Calculated properties

[r2SCAN] Sn3In2Sr3 (Cmcm, No. 63): minimum In–Sn interatomic distance = 2.98 angstrom, minimum Sr–Sn interatomic distance = 3.36 angstrom
[r2SCAN] RhCa2Sr (Pnma, No. 62): Ca quadrupolar coupling constant C_Q (absolute value) = 2.66 MHz, maximum calcium nuclear quadrupole resonance (NQR) frequency = 0.564 MHz, electric field gradient V_zz at Rh = 3.91 ×10²¹ V/m², (V_xx − V_yy)/V_zz at the Rh site = 0.24
[r2SCAN] Ga5Ir2Ba (Immm, No. 71): average volume per atom = 20.6 Å³ per atom
[r²SCAN+rVV10] NpY3Tl3Se8 (R-3m, No. 166): average volume per atom = 30.3 Å³ per atom
[HSE06] Pb2MnO4 (P-421c): calculated energy gap = 2.47 eV
[r2SCAN] Pt2MnTi (Pmmm, No. 47): average Bader charge of Ti = 1.46 e, average Bader charge of Mn = 0.84 e, average Bader charge of Pt = -1.15 e
[r2SCAN] Sc5Rh3 (Cmmm): wavelength of the dip in reflectivity = 500 nm, reflectivity at the dip = 43 %
[r²SCAN+rVV10] Bi4AuRh (P4/mmm, No. 123): average Bader charge of Rh = -0.61 e, average Bader charge of Au = -0.68 e, average Bader charge of Bi = 0.32 e
[r2SCAN] K3Na(SeO3)2 (P-3m1): energy above hull (E_hull) = 1 meV per atom, E_coh per atom = 3.74 eV atom⁻¹, crystallographic density D_x = 3.12 g/cm3
[r²SCAN+rVV10] CuLa3SiSe7 (P6_3, No. 173): density-of-states mass of conduction electrons = 1.3 m_e, effective density of states in the conduction band at 300 K = 3.6e+19 per cm³, energy distance from the lowest conduction band to the next = 0.40 eV, effective hole mass = 1.8 m_e, density of states effective mass of holes = 2.4 m_e, valence band effective density of states N_v at 300 K = 9.3e+19 per cm³
[r²SCAN+rVV10] AgMgBaSb2 (I-4m2, No. 119): Mg quadrupolar coupling constant C_Q (absolute value) = 0.736 MHz, maximum magnesium nuclear quadrupole resonance (NQR) frequency = 0.221 MHz, electric field gradient V_zz at Ag = -0.09 ×10²¹ V/m², (V_xx − V_yy)/V_zz at the Ag site = 0.00, electric field gradient V_zz at Sb = 21.6 ×10²¹ V/m², (V_xx − V_yy)/V_zz at the Sb site = 0.53
[r2SCAN] Zn22Mn3 (C2/m, No. 12): average Bader charge of Mn = 0.25 e, average Bader charge of Zn = -0.03 e
[r2SCAN] NaBO2 (R-3c, No. 167): rate of change of the band gap with pressure = 90.0 meV/GPa, calculated band-gap deformation potential dE_g/d ln V = -4.43 eV, calculated a_V (lowest direct gap) = -4.43 eV, bulk modulus of elasticity = 49.2 GPa
[r2SCAN] Ba3ScZr2O9 (P-3m1): minimum Zr–O interatomic distance = 2.08 angstrom, minimum Sc–O interatomic distance = 2.11 angstrom, minimum Ba–O interatomic distance = 2.95 angstrom
[r2SCAN] Cu3Ca4Si (Pmm2, No. 25) (remark: metallic, and in good metals electrons carry most of the heat): Pugh ratio (K/G) = 1.87, longitudinal acoustic velocity = 4.75 km/s, transverse speed of sound = 2.65 km/s, mean acoustic wave velocity = 2.95 km/s, Debye temp. = 305 K, κ_L,min = 0.67 W m-1 K-1
[r2SCAN] BaRh2Zn (R-3m): formation energy = -0.36 eV atom⁻¹
[r2SCAN] Zn2AuSc3 (P4/mmm, No. 123): minimum Sc–Zn interatomic distance = 2.86 angstrom, minimum Sc–Au interatomic distance = 2.92 angstrom
[r2SCAN] GaRuCo2C (P4/mmm, No. 123): L* value = 77, a* coordinate in CIELAB color space = 2, CIE b* = 6, CIELAB chroma C* = 6
[r2SCAN] Rb2BaPa2O7 (I4/mmm): energy above hull (E_hull) = 0.0 meV per atom, E_coh per atom = 6.31 eV atom⁻¹, crystallographic density D_x = 6.52 g/cm3, heat of formation with spin-orbit effects included = -3.314 eV atom⁻¹
[r2SCAN] Ta5Si3B (P63/mcm): average Bader charge of Ta = 1.03 e, average Bader charge of Si = -1.24 e, average Bader charge of B = -1.45 e
[r²SCAN+rVV10] rock salt BiPr: formation energy = -1.22 eV atom⁻¹ [experiment: formation enthalpy -47.8 kcal/mol, or -1.04 eV/atom (NaCl type)]
[r2SCAN] Bi2Mn3Ra2O2 (I4/mmm, No. 139): magnetic moment per atom = 0.00 μ_B/atom
[r2SCAN] CoCa2C (I-42d, No. 122): ρ × λ (worst axis) = 362 ×10⁻¹⁶ Ω m²
[r2SCAN] RuLu3O7 (Amm2, No. 38): elastic stiffness constant C11 = 316 GPa, elastic stiffness constant C12 = 129 GPa, elastic stiffness constant C13 = 85.0 GPa, elastic stiffness constant C22 = 301 GPa, elastic stiffness constant C23 = 102 GPa, elastic stiffness constant C33 = 171 GPa
[r2SCAN] Sn3La4Sr2O2 (I4/mmm, No. 139): DOS(E_F) (with SOC) = 0.22 per eV per atom
[r2SCAN] TiCoIrIn (F-43m): plasma energy = 3.14 eV, square root of the mean-square Fermi velocity = 4.08 ×10⁵ m/s, product of electrical resistivity ρ and carrier mean free path λ = 21.3 ×10⁻¹⁶ Ω m²
[r2SCAN] RbGe2N3 (Cmc2_1, No. 36): energy spacing of the two uppermost valence bands = 0.25 eV
[r2SCAN] ordered LiNbSe0.5S1.5 (P3m1, No. 156): E_g (r2SCAN, no SOC) = 0.78 eV
[r2SCAN] ZrLi2F6 (C2/c, No. 15): Pugh ratio (K/G) = 1.98, longitudinal acoustic velocity = 5.65 km/s, transverse speed of sound = 3.11 km/s, mean acoustic wave velocity = 3.46 km/s, Debye temp. = 476 K, κ_L,min = 1.4 W m-1 K-1
[r2SCAN] ReCs2ClF6 (C2/m, No. 12): per-atom electron population of the occupied Cs(5p) states = 6.0, cesium 5p band centre (filled states only, valence band top at zero) = -6.80 eV, per-atom electron population of the occupied Re(5d) states = 4.0, rhenium 5d band centre (filled states only, valence band top at zero) = -5.06 eV, per-atom electron population of the occupied Cl(3p) states = 5.8, chlorine 3p band centre (filled states only, valence band top at zero) = -0.52 eV
[r2SCAN] Gd6BiO12 (R-3): average Bader charge of Gd = 2.17 e, average Bader charge of Bi = 2.59 e, average Bader charge of O = -1.30 e
[r²SCAN+U] TiPO4 (Pnma, No. 62): effective hole mass parallel to b = 2.9 m_e, hole mass parallel to the c-axis = 42 m_e